First-principles data

With DFT (PBE), we obtain for the neutral Ni_Si defect (10-fold site) in TiNiSi4 (space group R-3m, rhombohedral) (supercell of 24 atoms) a DOS near EF (about ±0.4 eV) of 0.382 states/eV per atom. Calculations on a neutral Ta vacancy (site 1 of 3) in Ta3NbTi2C6 (space group Pm) (24-atom cell) with vdW-DF-cx yield a DOS near EF (about ±0.4 eV) of 0.254 states/eV per atom. With DFT (PBE), we obtain for the Ta_Ti defect in H-phase Ti2AlC (1 of 16 replaced) a DOS near EF (about ±0.4 eV) of 0.382 states/eV per atom. With DFT (PBE), we obtain for PtPdGeSi (space group Pmn21, orthorhombic) a DOS near EF (about ±0.4 eV) of 0.265 states/eV per atom.